Calculated properties

compound & space group & functional & ΔE$_{f}$ [eV per atom] \\
\hline
SrGe2Se3 & Immm & revTPSS & -0.82 \\